{"compound": "B₂Co₃Sr", "space_group": "P6/mmm, hexagonal", "method": "DFT (r2SCAN)", "density [g/cm³]": 7.12, "cohesive energy [eV/atom]": 4.78, "states at Fermi level [per eV per atom]": 0.33}
{"compound": "Li₄S₂Se", "space_group": "Cm, monoclinic", "method": "DFT (r2SCAN)", "density [g/cm³]": 2.25, "cohesive energy [eV/atom]": 3.28}
{"compound": "CrLi₂O₃", "space_group": "C2/c, monoclinic", "method": "r2SCAN+U", "density [g/cm³]": 3.87, "energy above competing phases [meV/atom]": 49}
{"compound": "F₇KSc₂", "space_group": "Cmmm, orthorhombic", "method": "DFT (r2SCAN)", "density [g/cm³]": 3.12, "energy above competing phases [meV/atom]": -25, "cohesive energy [eV/atom]": 5.55}
{"compound": "Li3B2O4F", "space_group": "C2/c", "method": "DFT-PBEsol", "density [g/cm³]": 2.41}
{"compound": "Bi₂K₂LaLi", "space_group": "P4̄m2, tetragonal", "method": "DFT (r2SCAN)", "density [g/cm³]": 4.59, "energy above competing phases [meV/atom]": 33, "cohesive energy [eV/atom]": 2.74}
{"compound": "PbRh₂Y", "space_group": "Fm3̄m, cubic", "method": "DFT-PBE", "density [g/cm³]": 10.87, "energy above competing phases [meV/atom]": 31, "cohesive energy [eV/atom]": 5.17, "states at Fermi level [per eV per atom]": 1.33}
{"compound": "Lu2SnTe4", "space_group": "C2/m", "method": "r2SCAN+rVV10", "density [g/cm³]": 6.89, "energy above competing phases [meV/atom]": 50, "cohesive energy [eV/atom]": 4.38}